{"compound": "hydroxylated wurtzite ZnO(0001) (5.6 bridging OH/nm²)", "system": "F atom (in ClF2; bonded to Cl; accepting an H bond from O) of reacted ClF3 (split into ClF2 (on O and Zn) and F (on Zn)), adsorbed at an areal density of 0.92/nm²", "method": "r²SCAN+rVV10", "remark": "the slab has an unscreened polarization field; other products may be lower", "d(F–Cl) [angstrom]": 1.82, "H···A hydrogen-bond length (accepted from O) [angstrom]": 1.75, "height h above the top non-H atom of the adsorbate-free slab [angstrom]": 1.8}